- Ra2PBr (space group R-3m): r2SCAN+rVV10 hole mass (in the ab plane) 5.1 m_e, hole mass (along c) 16 m_e
- SrVO3 (space group P-1): r2SCAN+U energy above hull 80 meV/atom, density 4.29 g/cm³
- Co2MoGa (space group P4/mmm): r2SCAN interband ε2 (3 eV) 25, interband ε2 (5 eV) 11
- NdPt2B (space group P6222): r2SCAN states at Fermi level with spin-orbit coupling 0.24 per eV per atom
- ZrZnGe (space group I4/mmm): r2SCAN bulk modulus 118 GPa
- Ba4Zn6F19 (space group I23): r2SCAN elastic constant (C11) 102 GPa, elastic constant (C12) 44.5 GPa, elastic constant (C44) 27.7 GPa
- Ba2PdPtAu6 (space group C2/m): r2SCAN interband ε2 (0.5 eV) 25, interband ε2 (0.75 eV) 20, interband ε2 (1 eV) 13, interband ε2 (1.25 eV) 13, interband ε2 (1.5 eV) 15, interband ε2 (2 eV) 18
- V2CoPt (space group P4/mmm): r2SCAN reflectance (450 nm) 62 %, reflectance (550 nm) 63 %, reflectance (633 nm) 62 %, reflectance (650 nm) 63 %
- Sr4ScV3O12 (space group I4/mmm): r2SCAN+U shifted to the HSE06 gap refractive index at long wavelengths 2.44, electronic permittivity 5.97, refractive index at 589 nm 3.15, birefringence at long wavelengths 0.070, birefringence at 589 nm 0.567, onset of direct absorption at 1 per μm 2.17 eV
- Pd12Sn3Te (space group P4/mmm): r2SCAN states at the Fermi level per eV per atom of its element (Pd 4d) 0.22, states at the Fermi level per eV per atom of its element (Sn 5s) 0.040, states at the Fermi level per eV per atom of its element (Sn 5p) 0.20, states at the Fermi level per eV per atom of its element (Te 5s) 0.058, states at the Fermi level per eV per atom of its element (Te 5p) 0.84
- Ba2PdAu3 (space group Pmm2): r2SCAN shear modulus 17.7 GPa, Young's modulus 47.9 GPa, Poisson ratio 0.35, density 9.65 g/cm³, hydrostatic bulk modulus 49.1 GPa, universal anisotropy index 0.58
- La2Cu4GaGe3 (space group P-4m2): r2SCAN electrons per atom (filled shells, Ga 4s) 1.3, band centre from the Fermi level (filled shells, Ga 4s) -6.29 eV, electrons per atom (filled shells, Ga 4p) 2.3, band centre from the Fermi level (filled shells, Ga 4p) -3.13 eV, electrons per atom (filled shells, Ge 4s) 1.4, band centre from the Fermi level (filled shells, Ge 4s) -8.71 eV
- KS2 (space group I-42d): r2SCAN+rVV10 hole mass (in the ab plane) 20 m_e, hole mass (along c) 3.3 m_e
- KTl2InCl6 (space group R-3): r2SCAN+rVV10 field gradient Vzz (In) -0.019 ×10²¹ V/m², field gradient's asymmetry (In) 0.00, quadrupole coupling size (In) 0.348 MHz, highest NQR line (In) 0.058 MHz, field gradient Vzz (Cl) 9.93 ×10²¹ V/m², field gradient's asymmetry (Cl) 0.17
- PtSnSb (space group P2/m): r2SCAN electrons per atom (filled shells, Sb 5s) 1.7, band centre from the Fermi level (filled shells, Sb 5s) -9.50 eV, electrons per atom (filled shells, Sb 5p) 3.2, band centre from the Fermi level (filled shells, Sb 5p) -3.39 eV
- Tl2Cu2US4 (space group C2/m): HSE06 calculated least direct gap 2.13 eV